Calculated properties

compound	case	method	remark	N_contacts/A for Al(film)–N(electrode) [per nm²]	shortest distance from a film aluminum atom to an electrode nitrogen atom [Å]	mean contact distance between the film's aluminum and the electrode's nitrogen atoms [Å]	N_contacts/A for N(film)–Nb(electrode) [per nm²]	shortest distance from a film nitrogen atom to an electrode niobium atom [Å]	mean contact distance between the film's nitrogen and the electrode's niobium atoms [Å]
wurtzite-phase Al₀.₈₆B₀.₁₄N (0001) layer between two grounded Nb-terminated NbN (111) contacts	8 cation planes thick, ordered alloy with zigzag chains of the rarer cation, rock-salt NbN strained to fit the film, single domain, at the interface that the polarization points toward	r²SCAN+rVV10	not checked against measurements; an electrode reconstructed; an interface reacted; the film reconstructed here	3.6	1.98	2.04	5.4	2.05	2.17